Task: estimate the r²SCAN result for V3InC (Cmcm).
Answer: log moment slope with log volume 3.20 and hydrostatic bulk modulus 140 GPa

Q: What does r²SCAN give for VFeCoSn (F-43m)?
A: The states at the Fermi level is 0.47 per eV per atom.